DFT results

Ta$_{3}$NbSi$_{2}$ (010) (Cmmm, #65) was studied in PBEsol, where its surface energy equals 3.04 J/m^2. Within PBEsol, ThTaC$_{2}$ (Pnma, #62) is found to have a crystallographic density D$_{x}$ of 12.44 g/cm3, an energy above the convex hull of competing phases of -32 meV atom⁻¹ and a DOS(E$_{F}$) of 0.30 per eV per atom. Mn3Co4Al (I4/mmm) was studied in r²SCAN, where its minimum swap energy ΔE$_{swap}$ over pairs of unlike atoms equals -0.28 eV. Within HSE06, PbGe$_{3}$O$_{8}$ (P-3m1, #164) is found to have a calculated energy band gap of 2.66 eV. TlAgW$_{2}$O$_{8}$ (P2/c, #13) was studied in HSE06, where its ΔE$_{f}$ equals -1.56 eV per atom. Hf$_{3}$CoIrCuInSb$_{2}$ (Pm, #6) was studied in r²SCAN, where its total magnetic moment per atom equals 0.00 μB/atom. Zr5Cu16Zn3 (P-43m) was studied in r²SCAN, where its average formation energy E$_{f}$ for a vacancy set equals 0.93 eV. Within r²SCAN, CaYCu$_{4}$Be$_{3}$Al$_{3}$ (C2, #5) is found to have a shear modulus μ of 68 GPa and a Young's modulus of elasticity of 167 GPa. Within HSE06, CsAlSi3As4 (P2) is found to have a calculated energy band gap of 1.71 eV. Within r²SCAN, TiSi$_{2}$N$_{4}$ (R-3m, #166) is found to have a B$_{0}$ of 101 GPa. Within r²SCAN, Zn$_{4}$Se$_{3}$S (110) (P-43m, #215) is found to have a semilocal EA of 4.10 eV and a depth of the valence band maximum below the vacuum level in semilocal DFT of 6.04 eV. Within r²SCAN, AuZnAl (F-43m, #216) is found to have a total magnetic moment per atom of 0.00 μB/atom.